| Formula | Space group | Case | Theory | Remark | Result |
|---|---|---|---|---|---|
| U₂RuC₂ | I4/mmm | (001) surface plane, 12.3 Å thick film | r2SCAN | doubtful | surface energy σ 1.9 J m⁻² |
| RbNaS | P4/nmm | (100) surface plane, 11.6 Å thick film | TASK | - | E_vac − E_VBM 3.5 eV |
| RhNiCu₂ | C2/m | (010) surface plane, 6.4 Å thick film | PBEsol | - | mean nearest-neighbor separation 2.450 angstrom; height difference between the highest and lowest nuclei in the film 5.014 angstrom; minimum distance between any two atoms 2.389 angstrom |
| Hf₃Zr₃Ti₂N₈ | Cm | - | WC | - | density of states N(E) averaged over approximately EF ± 0.4 eV 0.364 states/eV per atom |
| Ga₄PAs₂Sb | P-4m2 | - | PBEsol | - | directionally averaged hole effective mass (harmonic mean) 0.066 m_0 |
| NiCu₄Ag₂Zn | P4/mmm | - | MACE-MPA-0 (machine-learned potential) | - | elastic-constant Debye temperature TD 294.9 K |
| HfTiPtS₆ | P3m1 | neutral S_Pt center, 36-atom cell, μi = μi(pure element) | r2SCAN-L | doubtful: it includes the strain energy of another functional's geometry | formation energy 2.7 eV |
| Ag₄Cu | P4/nmm | (100) surface plane, 5.7 Å thick film | PBEsol | doubtful: the cells may differ in a second way, such as a distortion that only some of them made, so their differences needn't come from the stated change | E_vac − EF 4.5 eV |
| LaYAl₂ | P4/mmm | (110) surface plane, 15.5 Å thick film | r2SCAN | - | theoretical band gap 0.0 eV |
| LiH₂N | C2/c | - | evGW0@r2SCAN | - | theoretical minimum direct band gap 5.472 eV |
| In3Ga5N8 | Pm | neutral Ga vacancy (site 4 of 5), 32-atom cell | PBEsol+D3 | doubtful: the moment doesn't fit the electron count, so bands are partly filled on this k-mesh | net spin magnetisation per cell 2.739 μ_B; largest on-site spin moment 0.621 μ_B |
| K₂HgTe₂ | C2/m | - | r2SCAN+D3(BJ)-ATM | doubtful: it relaxed to a cell whose proportions differ from the given one's by over 8% | CBM effective mass 0.30 m_0 |
| PdTl₂Cl₆ | Fm-3m | - | optB88-vdW | - | CBM effective mass 0.57 m_0 |
| Na4MoN2O2 | P-1 | Cl substituting for O (4-fold site), 1 in 8 | PBEsol | - | ΔE_sub 2.7 eV |
| SiTe2 | - | Sn substituting for Si in a sheet, 1 in 8 | TM | doubtful: it includes the strain energy of another functional's geometry | ΔE_sub -0.1 eV |
| VPd₇ | I4/mmm | (100) surface plane, 5.8 Å thick film | PBEsol | - | E_vac − EF 5.0 eV |
| NaCuZr2F11 | P-1 | neutral Ar interstitial, 30-atom cell | r2SCAN | - | theoretical maximum bandgap in the neighbourhood of the Fermi energy 3.164 eV; theoretical gap between the highest occupied and lowest unoccupied levels 1.514 eV |
| SrPdPt₂O₆ | Cmmm | Bi_Pd center, 1 out of 4 | r2SCAN | - | ΔE_sub 0.1 eV |
| CsRbNbI6 | F-43m | - | LDA | - | volume per atom 37 Å³ per atom |
| Mg₂YPd₄Al | R-3m | (10-10) surface plane, 3.9 Å thick film | HSE06 | doubtful | density of states N(E) averaged over approximately EF ± 0.2 eV 0.348 states/eV per atom |
| CsLaSTe | R3m | (11-20) surface plane, 6.7 Å thick film | optB88-vdW | doubtful: it includes the strain energy of another functional's geometry | surface energy σ 0.6 J m⁻² |
| Hf₅Rh₄Cu | P4/mmm | (110) surface plane, 6.9 Å thick film | PET-MAD-S 1.6 (machine-learned potential) | - | surface energy σ 1.8 J m⁻² |
| Ba₂F₂BrI | P4mm | Te_Br center, 1 out of 4 | LDA | - | net spin magnetisation per cell 1 μ_B |
| Al4Zr2C5 | C2/m | Hg substituting for Al (site 1 of 2), 1 in 12 | SG4 | - | density of states N(E) averaged over approximately EF ± 0.4 eV 0.221 states/eV per atom |
| CsNaCd₂Sb₂ | P-3m1 | (11-20) surface plane, 4.8 Å thick film | HSE06 | - | theoretical minimum direct band gap 1.335 eV |
| ZnAl₂Se₃Te | P1 | neutral V_Te center, 35-atom cell, μi = μi(pure element) | r2SCAN+D4 | doubtful: it includes the strain energy of another functional's geometry | formation energy 3.1 eV |
| RbCO₂ | Pbam | (010) surface plane, 11.3 Å thick film | r2SCAN | - | mean nearest-neighbor separation 1.656 angstrom; height difference between the highest and lowest nuclei in the film 9.591 angstrom; minimum distance between any two atoms 1.222 angstrom |
| SrCa5O6 | C2/m | (010) surface, 5.1 Å film | r2SCAN | - | theoretical band gap 1.7 eV |
| Zr₂TaMoC₄ | P1 | neutral Mo_Zr center (site 1 of 2), supercell size: 32 atoms | HSE06 | - | density of states N(E) averaged over approximately EF ± 0.4 eV 0.251 states/eV per atom |
| Nb₃V | Fm-3m | (110) surface plane, 9.1 Å thick film | PBEsol | - | E_vac − EF 4.6 eV |
| MgScNi | P31m | Co_Ni center (9-fold site), 1 out of 9 | LDA | doubtful: it includes the strain energy of another functional's geometry | ΔE_sub 0.3 eV |
| LaZrPd₂ | P4/mmm | (110) surface plane, 7.1 Å thick film | HSE06 | doubtful: it includes the strain energy of another functional's geometry | surface energy σ 1.0 J m⁻² |